Computed values

crystal  space group  case  method  remark  ionization potential [eV]
orthorhombic Cs₃VO₂S₂ (100)  No. 44  6.5 Å thin film  PBEsol  -  3.92
CuTa2O6  P-1  (001) surface, 5.9 Å film  HSE06  not the ground state  6.52
CaZrO3  -  (010) film, about 10 Å thick (on the ordered crystal's own axes)  mBEEF  -  3.52
tetragonal AgZn₂AlSe₄ (100)  No. 121  14.4 Å thin film  TM  -  5.80
rhombohedral AlCl₃  No. 148  sheet, thickness of 4 layers  HSE06+D3  -  8.91
tetragonal Cd₅SSe₄ (100)  No. 82  19.1 Å thin film  vdW-DF2  -  5.69
Ca2ZnN2  I4/mmm  (100) surface, 3.6 Å film  PBEsol  -  1.93
cubic LaOH (110)  No. 216  6.0 Å thin film  PBEsol  -  4.08
tetragonal Li₂SrGeS₄ (100)  No. 121  9.8 Å thin film  HSE06  -  7.21
trigonal Cd₃HgTe₄ (112̄0)  No. 156  6.9 Å thin film  PBEsol  -  5.38
hexagonal NiO₂  No. 186  sheet, layer number N = 1  rVV10  -  8.31
rhombohedral CaHfO₃ (0001)  No. 148  10.1 Å thin film  r2SCAN+D3(BJ)  -  4.31
monoclinic AgGaP₂S₆  No. 5  sheet, thickness of 2 layers  HSE06+D3  -  6.52
orthorhombic MgCdS₂ (100)  No. 33  7.1 Å thin film  MS-PBEl  -  6.29
MgVN2  R-3m  (10-10) surface, 6.7 Å film  r²SCAN  -  4.44
CdZn3S2Se2  Cm  (010) surface, 9.9 Å film  r²SCAN  -  6.09
orthorhombic YBO₂Se (100)  No. 36  8.4 Å thin film  r²SCAN  -  5.21
rhombohedral In₃GaAsSb₃ (112̄0)  No. 160  6.7 Å thin film  HSE06  -  5.01
CdZn4S2Te3  Cm  (010) surface, 8.3 Å film  r²SCAN  -  5.79
triclinic LaCoN₃ (100)  No. 2  4.0 Å thin film  HISS+SOC  -  4.31
In3GaPAs3  P3m1  (11-20) surface, 4.2 Å film  PBEsol  -  5.44
triclinic AuSbS₂ (001)  No. 2  11.9 Å thin film  HSE06  -  6.14
monoclinic MgLu₂TiO₆ (010)  No. 14  8.3 Å thin film  SOGGA  -  5.90
rhombohedral CaS₂C₂O₆F₆  No. 148  sheet, thickness of 2 layers  r2SCAN+D3(BJ)  -  8.30
Ca4GeS5  -  (100) film, about 9 Å thick (on the ordered crystal's own axes), with Zn for the outermost Ca  HSE06  -  5.86
monoclinic KLiMgO₂ (100)  No. 12  9.3 Å thin film  r2SCAN+D4  -  4.57
CsAuF6  R-3  (11-20) surface, 8.0 Å film  HSE06  -  10.45
orthorhombic Na₃BrI₂ (100)  No. 71  11.0 Å thin film  HSE06  -  6.33
MoTe₂  -  sheet  r²SCAN  -  5.05
Hf₃PtS₈  -  neutral vacancy on the Hf sublattice (site 1 of 2) in a sheet, supercell size: 36 atoms  HISS  -  6.85
orthorhombic LiSb₃O₄Cl₂ (110)  No. 38  3.7 Å thin film  HSE06  -  6.15
Sb₂S₃  -  neutral Sb antisite on the S site (2-fold site) in a sheet, supercell size: 30 atoms  r²SCAN  doubtful  5.34